Calculated properties

compound, case, theory, remark, log10 of the ratio of the uptake rate on W(110) to that on Si₃N₄ at 150 °C, log10 of the ratio of the uptake rate on W(110) to that on Si₃N₄ at 250 °C, log10 of the ratio of the uptake rate on W(110) to that on Si₃N₄ at 350 °C
"clean W(110) vs. a-Si₃N₄, σ(NH₂) = 4.3 nm⁻², σ(NH) = 4.3 nm⁻²", "initial uptake of tetrakis(ethylmethylamido)hafnium after the inhibitor acetylacetone (enol) (100 Pa; a full layer wherever it stays), partial pressure of the precursor: 10 Pa", transition-state theory on r²SCAN+rVV10 (no better than guessing on published processes), "this method missed its lab check on sticking probabilities; first steps on ideal surfaces, not a film's selectivity; one patch of a glass that a learned potential made; the slab has a lower form; this approach missed its lab check on selectivity", -23.4, -19.6, -16.8